1. gaseous Zn(tBu), name: (tert-butyl)zinc: binary-encounter-Bethe (BEB) theory on G0W0 levels//ωB97X-D3(BJ) (remark: this method missed its lab check) maximum total electron ionization cross section σ_max 15.3 Å²